* Sc3PdAl12 (space group P4/mmm, #123): r2SCAN average net Bader charge per Sc atom 1.26 e, average net Bader charge per Pd atom -1.84 e, average net Bader charge per Al atom -0.16 e
* Cs4HTeBr (space group I4mm, #107): r2SCAN+rVV10 average net Bader charge per Cs atom 0.76 e, average net Bader charge per H atom -0.74 e, average net Bader charge per Te atom -1.46 e, average net Bader charge per Br atom -0.86 e
* La3CoIn (space group P1, #1): r2SCAN average net Bader charge per La atom 0.80 e, average net Bader charge per Co atom -1.16 e, average net Bader charge per In atom -1.25 e
* C15 CeOs2: r2SCAN average net Bader charge per Ce atom 1.41 e, average net Bader charge per Os atom -0.70 e
* TaMoAu (space group P21/m): r2SCAN average net Bader charge per Ta atom 1.02 e, average net Bader charge per Mo atom -0.18 e, average net Bader charge per Au atom -0.85 e
* C7H8O5 (space group C2/c, #15): r2SCAN+rVV10 average net Bader charge per C atom 0.73 e, average net Bader charge per H atom 0.11 e, average net Bader charge per O atom -1.19 e
* LaAu3In (space group Cmcm, #63): r2SCAN average net Bader charge per La atom 1.70 e, average net Bader charge per Au atom -0.81 e, average net Bader charge per In atom 0.74 e
* Sr2NiSi (space group Amm2): r2SCAN average net Bader charge per Sr atom 1.26 e, average net Bader charge per Ni atom -1.24 e, average net Bader charge per Si atom -1.27 e